Calculated properties

CuCo2Fe3(PO4)6 (P1); r2SCAN+U; formation energy per atom -2.0 eV per atom